Simulation summary

HSE06 on r²SCAN geometries predicts that an O atom (bonded to 1 Ga and 3 Zn; 2.71 Å from the defect) at interstitial H (charge +1; as a hydroxyl; nearest metals Zn at 2.4 Å, Zn at 2.5 Å, Zn at 2.6 Å, Zn at 2.6 Å and Ga at 2.8 Å) in amorphous Ga-Zn oxide (Ga:Zn = 1:5) (remark: such values missed their lab check; a learned potential made the glass) has a quadrupole coupling C_Q of ¹⁷O of 3.43 MHz.
rev-vdW-DF2 gives the reaction Ru(dmbd)(CO)* → Ru(dmbd)* + CO* on Al/Ru-terminated RuAl(110) (dmbd: 2,3-dimethylbutadiene) (remark: this method puts whole depositions too far uphill) a reaction energy (each species adsorbed separately) of -0.13 eV.